Crystal  Space group  Functional  Lowest Γ-point phonon frequency excluding acoustic modes (imaginary reported as negative) [cm^-1]
Zn$_2$SnPbTe$_4$  C2/m  LDA  23.78